Computed values

V6FeAu (Pm-3) by PBEsol => N(E) within ~0.2 eV of EF 0.990 states/eV per atom
MgCd₂ZnS₄ (Pmmm), at a pressure of 3 GPa by r2SCAN => calculated E_gap 0.73 eV
ordered CdS₀.₆Se₀.₄ (I-4m2) by PBEsol => mh* (harmonic average over directions) 0.226 mₑ, polycrystalline shear modulus in the Voigt-Reuss-Hill approximation 16.64 GPa, Young's modulus (Voigt–Reuss–Hill average) 45.52 GPa, second-order elastic constant C11 85.75 GPa, second-order elastic constant C12 36.07 GPa
CrTaN₂ (P4/mmm) by PBE => atomic volume 10.1 Å³/atom
ordered Sn₀.₅Ge₀.₅O₂ (Pmn2₁), [100] axis strained uniaxially by +1.5% by LDA => electron effective mass m* 0.20 mₑ
B1 sodium fluoride, applied [001]–[110] shear of +1.5% by GW (G0W0 from PBE) => calculated Eg (direct) 10.26 eV; vs lab value: unstrained NaF (Fm-3m): band gap = 11.5 eV
GaB₃N₂P₂ (P3m1) by PET-OMat-S (machine-learned potential) (remark: doubtful: it includes the strain energy of another functional's geometry) => heat of formation -0.20 eV atom⁻¹
MgZr₂N₃Br (P4/mmm) by r2SCAN => second-order elastic constant C33 268.3 GPa, second-order elastic constant C44 29.79 GPa, ν (Hill average) 0.294